Computed values

r²SCAN with HSE06 band edges gives Hf5Si3 on 4H-SiC(000-1) (remark: this method failed its lab check) an electron Schottky barrier of 0.83 eV and a hole Schottky barrier of 2.31 eV.
r2SCAN gives Cu as an interstitial at the interface of NiSi(101) on Si(111) (1.95×10¹⁴ per cm²) (remark: another sort of site lies lower; a lone dopant may differ; an idealized interface; this method failed its lab check) an n-type Schottky barrier ΦBn of 0.49 eV and a p-type Schottky barrier height of 0.29 eV.
r²SCAN+rVV10 with HSE06 band edges predicts that Zr3Si (100) (P42/n) on Sr2ZnN2 (001) (I4/mmm) (remark: this method failed a lab check: a barrier's change between two metals on one substrate) has an electron Schottky barrier of 0.25 eV and a hole Schottky barrier of 1.37 eV.
r²SCAN+rVV10 with HSE06 band edges gives monolayer SnS on Pd(111) (remark: this method failed a lab check: a barrier's change between two contacts, against spectra) an electron Schottky barrier of 0.964 eV and a hole Schottky barrier of 1.174 eV.
r²SCAN+rVV10 with HSE06 band edges gives 1T-TaSe2/WSi2N4 monolayer (remark: this method failed a lab check: a barrier's change between two contacts, against spectra) an electron Schottky barrier of 2.006 eV and a hole Schottky barrier of 0.688 eV.
r²SCAN with HSE06 band edges gives CaGe2 on InGaAs2(110) (remark: this method failed a lab check: a barrier's change between two contacts on one III–V crystal; this method failed a lab check: a barrier's change between two nitrides or other such compounds on Si or Ge) an electron Schottky barrier of -0.39 eV and a hole Schottky barrier of 0.91 eV.
r²SCAN+rVV10 with HSE06 band edges predicts that TiAl3 (101) (I4/mmm) on InSiTe3 (0001) (P-31m) (remark: this method failed a lab check: a barrier's change between two metals on one substrate) has an electron Schottky barrier of 0.03 eV and a hole Schottky barrier of 0.84 eV.
r²SCAN with HSE06 band edges gives Hf deposited on AlAs (001) (remark: this method failed a lab check: a barrier's change between two contacts on one III–V crystal; this method failed a lab check: a barrier's change between two nitrides or other such compounds on Si or Ge) an electron Schottky barrier of 0.66 eV and a hole Schottky barrier of 1.33 eV.
r²SCAN+rVV10 with HSE06 band edges gives Ir (111)/LaScO3 (100) an electron Schottky barrier of 3.16 eV.
r²SCAN with HSE06 band edges predicts that Lu on H-terminated diamond(111) (remark: this method failed its lab check) has an electron Schottky barrier of 4.06 eV and a hole Schottky barrier of 1.24 eV.
r²SCAN with HSE06 band edges gives TiSi2 on CdS(10-10) (remark: this method failed a lab check: a barrier's change between two contacts on one III–V crystal; this method failed a lab check: a barrier's change between two nitrides or other such compounds on Si or Ge) an electron Schottky barrier of 0.16 eV and a hole Schottky barrier of 2.00 eV.
r²SCAN+rVV10 with HSE06 band edges predicts that LaSn3 (111) (Pm-3m) on RbLaO2 (0001) (R-3m) (remark: this method failed a lab check: a barrier's change between two metals on one substrate) has an electron Schottky barrier of 4.03 eV and a hole Schottky barrier of 0.71 eV.
r²SCAN+rVV10 with HSE06 band edges gives Pnma SrRuO3(010) on P4mm BaTiO3(100) (remark: this method failed a lab check: a barrier's change between two metals on one substrate) an electron Schottky barrier of 1.02 eV and a hole Schottky barrier of 2.26 eV.
r²SCAN+rVV10 with HSE06 band edges predicts that Zr3Te (110) (I-4) on Si3Ge (112) (P-4m2) [diamond structure (110)] (remark: this method failed a lab check: a barrier's change between two metals on one substrate) has an electron Schottky barrier of 0.39 eV and a hole Schottky barrier of 0.43 eV.
r²SCAN with HSE06 band edges gives NiGe deposited on InGaAs2 (001) (remark: this method failed a lab check: a barrier's change between two contacts on one III–V crystal; this method failed a lab check: a barrier's change between two nitrides or other such compounds on Si or Ge) an electron Schottky barrier of -0.08 eV and a hole Schottky barrier of 0.60 eV.
r²SCAN with HSE06 band edges predicts that Sc5Si3 deposited on BeTe (001) (remark: this method failed its lab check) has an electron Schottky barrier of 1.24 eV and a hole Schottky barrier of 1.17 eV.
r²SCAN+rVV10 with HSE06 band edges predicts that Ni (111)/ZnAl2O4 (001) has an electron Schottky barrier of 2.44 eV.
r²SCAN with HSE06 band edges gives Zr5Te4 deposited on 4H-SiC (0001) (remark: this method failed its lab check) an electron Schottky barrier of 1.27 eV and a hole Schottky barrier of 1.86 eV.
r²SCAN with HSE06 band edges predicts that Pd2B on c-BN(001) (remark: this method failed its lab check) has an electron Schottky barrier of 2.90 eV and a hole Schottky barrier of 2.88 eV.
r²SCAN with HSE06 band edges gives CoAl deposited on c-BN (001) (remark: this method failed its lab check) an electron Schottky barrier of 2.66 eV and a hole Schottky barrier of 3.13 eV.
r²SCAN with HSE06 band edges predicts that Zn deposited on GaN (10-10) (remark: this method failed its lab check) has an electron Schottky barrier of 1.09 eV and a hole Schottky barrier of 2.06 eV.
r²SCAN+rVV10 with HSE06 band edges gives In (001)/GaTe monolayer (remark: this method failed a lab check: a barrier's change between two contacts, against spectra) an electron Schottky barrier of 0.477 eV and a hole Schottky barrier of 1.646 eV.
r²SCAN with HSE06 band edges predicts that PdCoO2 deposited on AlSb (001) (remark: this method failed a lab check: a barrier's change between two contacts on one III–V crystal; this method failed a lab check: a barrier's change between two nitrides or other such compounds on Si or Ge) has an electron Schottky barrier of 1.23 eV and a hole Schottky barrier of 0.34 eV.
r²SCAN+rVV10 with HSE06 band edges predicts that NiSb (10-10) (P63/mmc) on YNbO4 (010) (C2/c) (remark: this method failed a lab check: a barrier's change between two metals on one substrate) has an electron Schottky barrier of 1.63 eV and a hole Schottky barrier of 3.55 eV.